DFT results

Within HISS, a substitutional sulfur atom complexed with nickel in an interstitial position in diamond cubic Si (N↑ − N↓ equivalent to 0 μB at q = +2 and 1 μB at q = +1) (remark: this method missed its lab check) is found to have a (2+/+) defect level above the top of the valence band of 0.65 eV and a (2+/+) defect level below the bottom of the conduction band of 0.77 eV.
wurtzite AlN with Be on 4.17% of the cation sites and O on 4.17% of the anion sites (stress-free, one quasi-random Al46Be2N46O2 cell) was studied in r²SCAN+rVV10 (remark: the same calculation in HSE06 missed its lab check), where its calculated VBM–CBM gap (counting any defect levels) equals 4.83 eV.
(H₂)_i in a-InGaZnO₄ (averaged over sites bordering voids) was studied in HSE06 (relaxed in HSE06) + transition-state theory with r²SCAN prefactors (remark: a learned potential made the glass; not checked against measurements), where its log10 of the rate per second for H₂ converting to one H on a metal site and a hydroxyl, lowest-barrier path, charge 0, at 100 °C equals 6.2, its log10 of the rate per second for H₂ converting to one H on a metal site and a hydroxyl, lowest-barrier path, charge 0, at 250 °C equals 7.8 and its log10 of the rate per second for H₂ converting to one H on a metal site and a hydroxyl, lowest-barrier path, charge 0, at 400 °C equals 8.7.
Within r²SCAN, an O atom (bonded to 2 Ga and 1 Zn; 3.16 Å from the defect) at an O vacancy holding one H (charge -1; as H on metal; the missing O was bonded to 1 In, 1 Ga and 2 Zn; nearest metals Zn at 1.4 Å, Ga at 1.6 Å, Zn at 2.3 Å, In at 2.4 Å and Ga at 3.4 Å) in In-Ga-Zn oxide (amorphous, 1:3:2 metal atomic ratio) (remark: such values missed their lab check; a learned potential made the glass; it may ionize in a larger cell; metals trap two of the electrons, and in HSE06 such forms are almost never as stable as charge +1) is found to have an electric quadrupole coupling constant C_Q of the O-17 nucleus of 4.47 MHz and an electric field gradient asymmetry parameter of 0.60.